We ran HSE06 ΔSCF on r²SCAN+rVV10 geometries on an N atom (bonded to 3 Si of the surface) of reacted NF3 (split into N (on Si) and 3 × F (on Si)) on (NH<sub>2</sub> + H)/Si(100)-(2×1) (one pair per dimer, all NH<sub>2</sub> on one side of the row) (coverage 0.85 per nm²) (remark: other products may be lower) and found that its core-level N 1s binding energy (from the vacuum level of the adsorbate-free surface, calibrated to one measured line) is 401.37 eV.